- lisitsynite (KSi₂BO₆): DFT (r2SCAN) average electron effective mass 0.53 m_0
- Li6Sb2S7 [C2/m]: DFT (r2SCAN) solar absorptance α_s (opaque) 74 %, T_vis of a 10 nm film 67 %, energy width ΔE of the hyperbolic window 0.17 eV, average interband ε₂ between 800 and 2500 nm 6.3
- rubidium manganese ruthenium oxide RbMnRu₂O₈ [P1̄]: hybrid DFT (HSE06) calculated smallest direct gap 1.86 eV
- Na₃LiZnRuO₆ [C2]: DFT (r2SCAN) average electron effective mass 3.90 m_0
- barium tin telluride BaSn₂Te₄ [I422]: r²SCAN+rVV10 perceptual lightness L* 67, CIE a* -1, b* (CIELAB color) 9, CIELAB chroma 9
- yttrium scandium selenide Y₄ScSe₄ [I4/m]: DFT (r2SCAN) N_4d(E_F) of Y in states/(eV·Y atom) 0.79, N_3d(E_F) of Sc in states/(eV·Sc atom) 1.24, N_4p(E_F) of Se in states/(eV·Se atom) 0.071
- lead tantalum sulfide PbTaS₂ [P6₃/mmc]: DFT (r2SCAN) average interband ε₂ between 800 and 2500 nm 9.4
- Sr-Mg-Ag compound SrMg₂Ag₃ [Cmcm]: DFT (r2SCAN) distance between the nearest magnesium and silver atoms 2.76 Å, d_NN(Ag–Ag) 2.78 Å, distance between the nearest strontium and silver atoms 3.34 Å
- scandium germanide Sc₄Ge₃ [I4̄3d]: DFT (r2SCAN) volume-specific absorption cross-section σ_abs/V of a small sphere in H₂O (400–700 nm) 15 μm²/μm³, volume-specific absorption cross-section σ_abs/V of a small sphere in H₂O (700–1350 nm) 4.6 μm²/μm³
- Sc-Zr-Ga compound ScZrGa [I4mm]: DFT (r2SCAN) free-carrier plasma frequency 3.68 eV, √⟨v_F²⟩ 4.13 ×10⁵ m/s, bulk resistivity × electron mean free path 15.8 ×10⁻¹⁶ Ω m², lowest Drude plasma frequency 2.35 eV, ω_p,max 4.19 eV, product of resistivity and electron mean free path along the most favourable axis 12.7 ×10⁻¹⁶ Ω m²
- C₈H₁₂N₁₂ [P2₁/c]: r²SCAN+rVV10 occupation n_2p per C atom 2.7, normalized first moment of the occupied C 2p projected density of states about the VBM -4.41 eV, occupation n_1s per H atom 0.6, normalized first moment of the occupied H 1s projected density of states about the VBM -4.17 eV, occupation n_2p per N atom 3.2, normalized first moment of the occupied N 2p projected density of states about the VBM -4.09 eV
- Y-Ni-Rh compound Y₃Ni₇Rh₂ [R3̄m]: DFT (r2SCAN) formation energy -0.4 eV/atom
- strontium lanthanum aluminum oxide Sr₂LaAl₂O₇ [I4/mmm]: DFT (r2SCAN) (remark: metallic, and in good metals electrons carry most of the heat) B/G 2.05, longitudinal sound velocity 6.80 km s⁻¹, transverse sound velocity 3.69 km s⁻¹, mean sound velocity v_m 4.12 km s⁻¹, θ_D 536 K, κ_ph,min 1.5 W m-1 K-1
- CsFe(SO4)2 [P-3]: r²SCAN+U paramagnetic Curie temperature θ_p -27 K
- Ba4Se2IBr [P2/m]: r²SCAN+rVV10 calculated E_gap 0.0 eV
- iridium titanium germanide Ir₂TiGe [I4/mmm]: DFT (r2SCAN) B_0 255 GPa